Computed values

AlCo2Si2 (P-3m1), (10-10)-oriented surface, thickness t = 10.1 Å by GGA-PBEsol → electron work function 4.83 eV
Al3Pt2Ru2Ti (P4mm), (110)-oriented surface, thickness t = 10.9 Å by SOGGA → electron work function 4.70 eV